r2SCAN meta-GGA gives hexagonal MgTi4AlN2 (space group P-6m2, no. 187) a density of states at the Fermi level of 0.50 per eV per atom.

r2SCAN+U predicts that monoclinic Ba2CoPdO6 (space group C2/m, no. 12) has a (ρλ)_max (worst transport axis) of 570 ×10⁻¹⁶ Ω m² and a spin polarization of the current of -100 %.

r2SCAN meta-GGA gives orthorhombic La2Y3In (space group Cmmm, no. 65) an elastic modulus c44 of 38.2 GPa, an elastic modulus c55 of 32.7 GPa and an elastic modulus c66 of 11.3 GPa.

r2SCAN meta-GGA predicts that tetragonal ScHf2Ni9 (space group P4/mmm, no. 123) has a modulus of rigidity of 91.8 GPa, a Young's modulus E of 236 GPa, a Poisson's ratio (μ) of 0.29, a mass per unit volume of 10.3 g/cm^3, an inverse volume compressibility of 185 GPa and a universal anisotropy index (5G_V/G_R + K_V/K_R − 6) of 0.39.